Simulation summary

silver aluminum sulfide (space group Amm2) (lattice fixed to that of AgAlSe2) was studied in SOGGA (remark: doubtful: a control may not isolate what it is meant to, or may not be quite as described), where its median optical transition energy E_med equals 5.024 eV.
Within PBEsol, Sc3AsS3 (space group Cm) is found to have a median optical transition energy E_med of 4.315 eV.
TaBiBa2O6 (space group R-3) (pressure: 4 GPa) was studied in EV93, where its median optical transition energy E_med equals 7.012 eV.
Cu2LiNa2FrP2 (space group C2/m) was studied in r2SCAN, where its median optical transition energy E_med equals 3.225 eV.
cadmium orthogermanate (space group I4/mmm) was studied in LAK, where its median optical transition energy E_med equals 8.879 eV.
Within r2SCAN, YSbCu2Te4 (space group P2/m) is found to have a median optical transition energy E_med of 2.989 eV.
Mg2PbZnTe4 (space group Pm) (+0.5% uniaxial strain along [100]) was studied in r2SCAN, where its median optical transition energy E_med equals 4.375 eV, its elastic strain energy equals 0.079 meV atom⁻¹ and its tension-positive uniaxial stress equals 0.167 GPa.
Within PBEsol, SrHfSe3 (space group Amm2) is found to have a median optical transition energy E_med of 2.867 eV.
BiTaLi2O6 (space group R3) (strained +1.5% in shear between [0001] and [11-20]) was studied in PBEsol, where its median optical transition energy E_med equals 5.472 eV, its elastic strain energy equals 0.737 meV atom⁻¹ and its shear stress equals 1.421 GPa.
Al4N3P (space group Cm) was studied in LAK, where its median optical transition energy E_med equals 7.718 eV.
Within TASK, post-perovskite magnesium metasilicate is found to have a median optical transition energy E_med of 16.48 eV.
Within PBEsol, corundum-type gallium oxide is found to have a median optical transition energy E_med of 9.382 eV.
Within r2SCAN, HfLa2MgO6 (space group R3) (lattice fixed to that of MgY2HfO6) is found to have a median optical transition energy E_med of 9.180 eV.
Within r2SCAN, CdSe (space group I-43m) (on the lattice of HgSe) is found to have a median optical transition energy E_med of 4.980 eV.
BaZn2As2 (space group P-3m1) (+2% biaxial strain in the (0001) plane, other dimensions held) was studied in r2SCAN-L, where its median optical transition energy E_med equals 3.150 eV, its elastic strain energy equals 5.626 meV atom⁻¹ and its half-trace of the in-plane stress tensor (compression negative) equals 2.296 GPa.
La2PbTiO6 (space group R3) was studied in TASK, where its median optical transition energy E_med equals 7.939 eV.
VTaNa2S4 (space group P-6m2) was studied in r2SCAN (remark: doubtful: the cell isn't fully relaxed), where its median optical transition energy E_med equals 2.743 eV.
gold(III) chloride (space group P21/c) (strained +3% in shear between [001] and [010]) was studied in r2SCAN+D3(BJ), where its median optical transition energy E_med equals 4.520 eV, its elastic strain energy equals 0.927 meV atom⁻¹ and its shear stress equals 0.379 GPa.
Within r2SCAN, CdSnSSe (space group P2/m) ((001) biaxial strain, ε = -1.6%) is found to have a median optical transition energy E_med of 3.172 eV, an elastic strain energy of 3.883 meV atom⁻¹ and a half-trace of the in-plane stress tensor (compression negative) of -1.556 GPa.
Zn8S5Se2Te (space group P3m1) was studied in PBEsol, where its median optical transition energy E_med equals 5.499 eV.
Within PBEsol, AgSrBaSb (space group F-43m) (lattice fixed to that of BaSrAgBi) is found to have a median optical transition energy E_med of 0.868 eV.
Th4N2Bi2SO (space group C222) was studied in v2-sregTM, where its median optical transition energy E_med equals 2.255 eV.
Ba2BiSbO6 (space group R-3) (-0.5% biaxial strain in the (0001) plane) was studied in r2SCAN, where its median optical transition energy E_med equals 7.666 eV, its elastic strain energy equals 0.650 meV atom⁻¹ and its half-trace of the in-plane stress tensor (compression negative) equals -1.133 GPa.
Within HSE06+BSE, CoNaRb2H6 (space group P-3m1) (strained +1.2% in shear between [0001] and [1-100]) is found to have a median optical transition energy E_med of 6.939 eV.